Within DD-PBE0 on HSE06 geometries, S on N's site next to Si on Al's site in wurtzite AlN (P63mc) (charge +1, spin 1/2, about Cs symmetry, nucleus: Al with 4 N at 1.87 to 1.90 Å, 4.94 Å from the atom with the most spin, mean of 2 alike) is found to have a ²⁷Al quadrupolar coupling constant of 1.96 MHz and a site spin magnetisation (Voronoi-cell integration) of 0.007 electrons.